{"compound": "Sr2Ag3In", "space_group": "Cm, monoclinic", "system": "at 1 GPa", "method": "DFT (r2SCAN)", "longest Ag–X distance (X = first-shell neighbor) [Å]": 3.586, "volume change [%]": -2.204}
{"compound": "Sr2Ag", "space_group": "Pnnm, orthorhombic", "method": "DFT (r2SCAN)", "longest Ag–X distance (X = first-shell neighbor) [Å]": 3.205}
{"compound": "BaCaIrAgN", "space_group": "Imma, orthorhombic", "system": "+0.5% biaxial strain in the (001) plane", "method": "DFT (r2SCAN)", "longest Ag–X distance (X = first-shell neighbor) [Å]": 3.319, "perpendicular strain ε_⊥ along the (001) normal [%]": -0.467}
{"compound": "SrAgO2", "space_group": "C2/m, monoclinic", "system": "+2.4% uniaxial strain along [001]", "method": "DFT (r2SCAN)", "longest Ag–X distance (X = first-shell neighbor) [Å]": 2.094, "average strain perpendicular to the loading direction [%]": -0.650}
{"compound": "Ca6PtAg", "space_group": "Amm2, orthorhombic", "system": "+2.25% uniaxial strain along [010]", "method": "DFT (r2SCAN)", "longest Ag–X distance (X = first-shell neighbor) [Å]": 3.320, "average strain perpendicular to the loading direction [%]": -0.931}
{"compound": "Ag2Zn2TeO6", "space_group": "C2/m, monoclinic", "system": "at 8 GPa", "method": "DFT (PBEsol)", "longest Ag–X distance (X = first-shell neighbor) [Å]": 2.155, "volume change [%]": -12.01}
{"compound": "Zr2Co2Ag", "space_group": "Immm, orthorhombic", "system": "-0.75% biaxial strain in the (001) plane", "method": "DFT (r2SCAN)", "longest Ag–X distance (X = first-shell neighbor) [Å]": 2.611, "perpendicular strain ε_⊥ along the (001) normal [%]": 0.762}
{"compound": "BeAg2GeTe3Se", "space_group": "P1, triclinic", "system": "+3% biaxial strain in the (001) plane", "method": "hybrid DFT (HSE06)", "longest Ag–X distance (X = first-shell neighbor) [Å]": 2.879, "perpendicular strain ε_⊥ along the (001) normal [%]": -4.022}